DFT results

- Pt6Rh2Ru (C2/m, monoclinic), neutral Pt vacancy (next to 6 Pt, 5 Rh and 1 Ru), supercell size: 36 atoms: HSE06 density of electronic states g(E) within roughly 0.4 eV on either side of the Fermi level 0.976 states/eV per atom
- ordered CaAuP0.5Sb0.5 (P3m1, trigonal): r2SCAN+SOC (remark: doubtful) density of electronic states g(E) within roughly 0.4 eV on either side of the Fermi level 0.242 states/eV per atom
- Au2Cu2SnBi (I4mm), Ni substituting for Au (next to 1 Au, 4 Bi, 4 Cu and 1 Sn), 1 in 10: HSE06 density of electronic states g(E) within roughly 0.4 eV on either side of the Fermi level 0.284 states/eV per atom
- Mg4Ga2N (I41/amd), neutral N interstitial, 28-atom cell: rev-vdW-DF2 density of electronic states g(E) within roughly 0.4 eV on either side of the Fermi level 0.201 states/eV per atom
- Pd2Sb (Cc, monoclinic), Sb-site As (9-fold site), 1 out of 12: PBEsol density of electronic states g(E) within roughly 0.4 eV on either side of the Fermi level 0.291 states/eV per atom
- Ga3CuIr4La2 (P-4m2, tetragonal), neutral La antisite on the Ga site (4-fold site), supercell size: 30 atoms: r²SCAN density of electronic states g(E) within roughly 0.4 eV on either side of the Fermi level 0.399 states/eV per atom
- Sr2Rh4BiSb3 (C222), Cd substituting for Sb (5-fold site), 1 in 9: AM05 density of electronic states g(E) within roughly 0.4 eV on either side of the Fermi level 0.637 states/eV per atom
- Zr6Ti12O (R-3m), neutral Zr vacancy, 38-atom cell: r²SCAN density of electronic states g(E) within roughly 0.4 eV on either side of the Fermi level 1.097 states/eV per atom
- InZr3N (Cmcm, orthorhombic): optB88-vdW density of electronic states g(E) within roughly 0.4 eV on either side of the Fermi level 0.616 states/eV per atom
- AlCo3 (Fm-3m, cubic), Co-site Fe (next to 4 Al and 4 Co), 1 out of 24: r²SCAN density of electronic states g(E) within roughly 0.4 eV on either side of the Fermi level 0.758 states/eV per atom, spin polarization near the Fermi level -58.14 %, total spin moment per cell 39.71 μB, maximum spin magnetic moment on a single atom 2.593 μB
- WTi2C2Si (P3m1), neutral Si vacancy (next to 3 Ti and 3 W), 48-atom cell: r²SCAN density of electronic states g(E) within roughly 0.4 eV on either side of the Fermi level 0.384 states/eV per atom
- CuLaO3 (R-3c, rhombohedral), Cu-site Cd, 12.5% Cd doping: r2SCAN+SOC density of electronic states g(E) within roughly 0.4 eV on either side of the Fermi level 0.237 states/eV per atom
- Ir2BiO6 (P-31m): HSE06 (remark: not the ground state) density of electronic states g(E) within roughly 0.4 eV on either side of the Fermi level 0.196 states/eV per atom, spin polarization near the Fermi level -64.43 %, maximum spin magnetic moment on a single atom 0.700 μB
- La2Au3ZnGa4 (P-4m2): r²SCAN density of electronic states g(E) within roughly 0.4 eV on either side of the Fermi level 0.439 states/eV per atom
- La2HfRh4Ge3 (P-4m2), neutral Rh vacancy (site 1 of 3), 30-atom cell: r2SCAN+SOC density of electronic states g(E) within roughly 0.4 eV on either side of the Fermi level 0.570 states/eV per atom
- Ga3Au4La2Sb (P-4m2, tetragonal), neutral Ga antisite on the Au site (site 2 of 3), supercell size: 30 atoms: PBEsol density of electronic states g(E) within roughly 0.4 eV on either side of the Fermi level 0.442 states/eV per atom
- AlNiCoTi (F-43m, cubic), Co-site Au, 1 out of 8: MS-B86bl density of electronic states g(E) within roughly 0.4 eV on either side of the Fermi level 0.823 states/eV per atom
- Ga2Pd3Ba (P6/mmm, hexagonal), Ga-site Al, 1 out of 12: OFR2 density of electronic states g(E) within roughly 0.4 eV on either side of the Fermi level 0.334 states/eV per atom
- Mn3GeC (R-3m), Al substituting for Ge, 1 in 7: r²SCAN density of electronic states g(E) within roughly 0.4 eV on either side of the Fermi level 0.508 states/eV per atom, spin polarization near the Fermi level -44.29 %, total spin moment per cell 72.56 μB, maximum spin magnetic moment on a single atom 3.325 μB
- Ga3Co4Mg (R-3m, rhombohedral): MS-B86bl density of electronic states g(E) within roughly 0.4 eV on either side of the Fermi level 0.342 states/eV per atom
- Ga3ZnAu4La2 (P-4m2, tetragonal), Ga-site In (5-fold site), 1 out of 12: HSE06 density of electronic states g(E) within roughly 0.4 eV on either side of the Fermi level 0.460 states/eV per atom
- Hf2ScBa3O9 (P-3m1, trigonal): SCAN+rVV10 density of electronic states g(E) within roughly 0.4 eV on either side of the Fermi level 0.590 states/eV per atom
- CuCa2Ge2 (C2/m, monoclinic), Ca-site Ta (11-fold site), 1 out of 12: r²SCAN density of electronic states g(E) within roughly 0.4 eV on either side of the Fermi level 0.292 states/eV per atom
- InPdCa2 (P4/mmm, tetragonal), In-site Pb, 1 out of 8: r2SCAN+SOC density of electronic states g(E) within roughly 0.4 eV on either side of the Fermi level 0.473 states/eV per atom